LAK on r²SCAN geometries gives a Zn atom (with a share of the trapped electrons; neighbours O at 1.92 and 1.95 Å; nearest metal Ga at 2.40 Å; 4.44 Å from the defect) at an O vacancy holding one H (charge -1; as H on metal; the missing O was bonded to 2 Ga and 2 Zn; nearest metals Zn at 2.0 Å, Ga at 2.0 Å, Zn at 2.0 Å, Ga at 2.4 Å and Zn at 3.3 Å) in amorphous InGaZnO4 (remark: such values missed their lab check; a learned potential made the glass; metals trap two of the electrons, and in HSE06 such forms are almost never as stable as charge +1) a nuclear quadrupole coupling constant C_Q of ⁶⁷Zn of 49.1 MHz and an electric field gradient asymmetry parameter of 0.26.